Simulation summary

DFT (r2SCAN) gives rhombohedral InF3 (R-3c, no. 167) a static dielectric constant ε_0 of 6.1.

DFT (PBEsol) predicts that tetragonal CaMgF4 (P4/mmm, no. 123) has a static dielectric constant ε_0 of 11.5.

DFT (PBE) predicts that rhombohedral CdZnGe2O6 (R3, no. 146) has a static dielectric constant ε_0 of 18.7.

DFT (PBEsol) gives SnPbZrTiO6 (R3m) a static dielectric constant ε_0 of 75.9.